First-principles data

AlS (space group P6₃/mmc)
functional: r2SCAN+rVV10
hole effective mass in the ab plane: 5.1 m_e
m*h,∥c: 0.28 m_e